Calculations on the reaction [C4H8O3P]H* + RuO4 → [C4H8O3P]ORuO2(OH)* at a full inhibitor layer of butylphosphonic acid (bound by BuPO3H2 → PC4H10O3* + ½ H2; 5.7 per nm²) on clean Ru(0001) (1.57 nm² supercell, gas pressure 10 Pa) with transition-state theory on r2SCAN+rVV10 (remark: not checked against measurements; each molecule is taken to wait as the bound ion; the adsorbed precursor is ionized, so this holds only at about one per cell; the reference layer relaxed to a lower form; with estimated vibrations) yield an Arrhenius activation energy of the reaction from the adsorbed state at 250 °C of 1.30 eV, a log10(ν / s⁻¹) of the reaction out of the adsorbed state at 250 °C of 11.4 and a log10(k/s⁻¹) from the adsorbed state at 250 °C of -1.2.

Calculations on the decomposition of surface-bound CFO to surface-bound CF and oxygen adatom on Cu(111) with rev-vdW-DF2 yield an O-C separation at the saddle point for the dissociating bond of 2.00 angstrom, a magnitude of the imaginary vibrational wavenumber at the saddle point, slab kept rigid of 408 1/cm, a Q$_{ads}$^TS (Bader, net) of -1.10 e and a ZPE correction to the forward barrier of -0.06 eV.

With r2SCAN+rVV10, we obtain for polar orthorhombic (Pca21) ZrO2 with Sr on 3.12% of the cation sites and compensating vacancies on 1.56% of the O sites ((001) film at -2% biaxial strain, one quasi-random Zr31SrO63 cell, uniform polarization reversal through the tetragonal structure) (remark: this method missed its lab check; real films switch at far lower fields) an intrinsic coercive field from the maximum slope of the switching path, forward of 8.9 MV/cm and an E$_c$ (intrinsic, max. path slope, backward) of 5.6 MV/cm.

With DFT-PBEsol, we obtain for the band of the O-H stretch of hydrogen-bonded OH bonded to Si (one mode per cell) at the reacting site before the step O-H* + O-HfCl3* → (O)2HfCl2* + HCl (earlier: HfCl4 binds at O-H and loses Cl as HCl) on amorphous SiO$_2$ slab bearing 4.1 OH per square nanometer of surface (cell area 1.5 nm²) (remark: one small patch, and a learned potential made the glass) a bond length averaged over the stretching bonds of 0.992 angstrom.

Calculations on SiCl4 adsorbed on fluorinated anatase TiO2(001), with 4.7 terminal F per nm² (molecularly adsorbed at 0.78 per nm²) with r2SCAN+rVV10 (remark: not checked against measurements; the real surface's reconstruction is left out) yield an E$_{slab}$+ads − E$_{slab}$ − E$_{ads}$,free of -1.03 eV.

Calculations on an N atom (bonded to 6 Ti at 2.01 to 2.13 Å; 3.0 Å from the defect's centre; 4.2 Å into the electrode from the electrode's outer plane) at an N vacancy (4.2 Å into the electrode from the electrode's outer plane) in a stack of TiN(001)/amorphous SiO$_2$/TiN(001) with an excess of 1.7 O atoms nm⁻² with DFT-r2SCAN (remark: one small model of the interface) yield a net atomic charge of N from Bader analysis of the ground state of -1.86 e.

Calculations on the 96 O atoms in amorphous Ga-Zn mixed oxide with a molar Ga-to-Zn ratio of 2:1 (pristine, quenched model 1) with DFT-r2SCAN (remark: not checked against measurements; a learned potential made the glass) yield a standard deviation of per-atom O 1s binding-energy shifts in the initial-state approximation of 0.41 eV, an initial-state min(E$_B$) − ⟨E$_B$⟩ for O 1s of -0.83 eV and a most positive initial-state O 1s chemical shift from the average binding energy of these oxygen atoms of 0.99 eV.

Calculations on a slab model of the orthorhombic Pca21 Hf$_{0.5}$Zr$_{0.5}$O$_2$ (100) surface (free-standing, 6 cation layers) (polar axis c, Hf and Zr in alternate planes, 1×2 cell, bare, doped with 2 N for O and 1 O vacancy per 51 Å² cell, dopants in the outermost cation layer at the face with the lower vacuum level before doping) with PBEsol on r2SCAN+rVV10 geometries (remark: the same calculation in r2SCAN+rVV10 missed its lab check; the doped film is only metastable; the doped film is only metastable with the dopants in the middle) yield a dopant segregation energy with respect to the film centre (negative if favourable) of -0.359 eV per N.

Calculations on the gas-phase ligand-exchange reaction of WO$_2$Cl$_2$ with SiH$_3$N(CH$_3$)$_2$ to form WO$_2$(N(CH$_3$)$_2$)Cl and SiH$_3$Cl with transition-state theory with Eckart tunneling on r2SCAN-D4//ωB97X-D3(BJ) (remark: not checked against measurements) yield a log10 of the bimolecular rate constant in cm³/(molecule·s) at 100 °C (high-pressure limit) of -18.3, a log10 of the bimolecular rate constant in cm³/(molecule·s) at 200 °C (high-pressure limit) of -17.8, a log10 of the bimolecular rate constant in cm³/(molecule·s) at 300 °C (high-pressure limit) of -17.5 and a log10 of the bimolecular rate constant in cm³/(molecule·s) at 400 °C (high-pressure limit) of -17.2.

With binary-encounter-Bethe (BEB) theory on Hartree-Fock orbitals with an ωB97M-V threshold, we obtain for gaseous Si(O)MeF (name: fluoro(methyl)oxosilicon) (remark: not checked against measurements) a total electron ionization cross section at 100 eV of 7.72 Å², a total electron ionization cross section at 200 eV of 6.48 Å², a total electron ionization cross section at 500 eV of 3.98 Å² and a total electron ionization cross section at 1000 eV of 2.46 Å².

With HSE06 ΔSCF on r2SCAN geometries, we obtain for the metal atom (of those within 4 Å) whose 1s level changes most at an O vacancy (charge +2) in amorphous In-Ga-Zn-O (In:Ga:Zn = 1:2:1) (remark: not checked against measurements; a learned potential made the glass; without the cell's charged background, about 0.2 eV higher per unit of positive charge; some sites include a lasting rearrangement of the glass) a Zn 2p ⟨ΔE$_b$⟩ over 5 Zn sites (zero at the mean Zn binding energy of the film without defects) of 0.54 eV, a minimum Zn 2p core-level binding-energy shift over 5 Zn sites (relative to the Zn mean in the defect-free film) of -0.26 eV and a highest Zn 2p core-level shift among 5 Zn sites, relative to the mean Zn 2p binding energy of the defect-free film of 0.95 eV.

With transition-state theory on optB88-vdW//r2SCAN+rVV10, we obtain for the reaction Si2H6 → SiH2(SiH3)* + H* on clean Si(100)-p(2×2) with buckled dimers (1.18 nm² supercell, gas pressure 10 Pa) (remark: r2SCAN+rVV10 missed its lab check on sticking probabilities; a lower path may exist) an Arrhenius activation energy of the reaction from the adsorbed state at 250 °C of 0.19 eV, a log10(k/s⁻¹) from the adsorbed state at 250 °C of 9.5, a log10 of the reverse rate constant in s⁻¹ at 250 °C of -3.2 and a log10(r$_{fwd}$ / s⁻¹) per site at 250 °C, reverse reaction neglected of 3.8.

Calculations on hydrogen interstitial defect in amorphous In-Ga-Zn oxide of metal composition In:Ga:Zn = 5:1:3 (charge -1, hydroxyl configuration, O coordinated to Zn at 1.96 Å and In at 2.10 Å, second-nearest O to H at 2.58 Å) with DFT-r2SCAN (remark: a learned potential made the glass; this method's wavenumbers just missed their lab check) yield a calculated harmonic O-H stretch frequency of 3525 1/cm, an O-H bond length of 0.975 angstrom and a Bader charge of H of 0.55 e.

With r2SCAN+rVV10, we obtain for a single HfS$_2$ sheet placed on a single polar sheet of CuInP$_2$S$_6$ (√3×√3 overlayer rotated by 30° on a 1×1 polar layer strained to match it, the polar layer's out-of-plane polarization pointing away from HfS$_2$, which sits on the face lacking Cu) (remark: not checked against measurements) a valence band maximum relative to the vacuum above (at K in the supercell's folded zone) of -6.672 eV, a fraction of the VBM state localized on layer 1 from the bottom of 99 %, a fraction of the VBM state localized on layer 2 from the bottom of 1 %, a conduction band minimum relative to the vacuum above (at M in the supercell's folded zone) of -5.120 eV, a contribution of layer 1 from the bottom to the conduction band minimum of 1 % and a contribution of layer 2 from the bottom to the conduction band minimum of 99 %.

Calculations on a P4mm BaTiO$_3$(001) slab between two RuO$_2$-terminated SrRuO$_3$(001) electrodes held at the same potential (17 cation planes thick, ending in BaO, cubic perovskite SrRuO3 strained to fit the film, abrupt single-domain model, with Ca in place of all the outermost cations at its top interface, polarized away from the top interface, at the interface that the polarization points toward) with r2SCAN+rVV10 (remark: not checked against measurements) yield an areal density of O(film)–Ru(electrode) contacts of 6.4 per nm², a smallest interatomic separation between film-side O and electrode-side Ru of 2.06 angstrom, an interatomic distance averaged over O(film)···Ru(electrode) contacts of 2.06 angstrom, an areal density of Ba(film)–O(electrode) contacts of 25.4 per nm², a smallest interatomic separation between film-side Ba and electrode-side O of 2.81 angstrom and an interatomic distance averaged over Ba(film)···O(electrode) contacts of 2.81 angstrom.

With r2SCAN+rVV10, we obtain for single Mn atom on freestanding pristine monolayer 1T-PtSe$_2$ (remark: this method missed its lab check; may not be converged) an E$_{sheet}$ + E$_{free}$ atom − E$_{sheet}$+atom at the most stable site of 2.58 eV, an E$_{TS}$ − E$_{free}$ atom for penetration through the sheet of -1.02 eV, an energy at the most stable site relative to bulk Mn of 0.87 eV and a formation energy of the pass-through transition state, referenced to bulk Mn of 2.43 eV.